Computed values

crystal	method	remark	mass density of the insulator [g cm⁻³]	electronic dielectric constant of the gate insulator
amorphous Ga0.8Zr0.2O1.6/SiGe3	r2SCAN	a learned potential made the glass; this method failed its lab check	4.921	3.559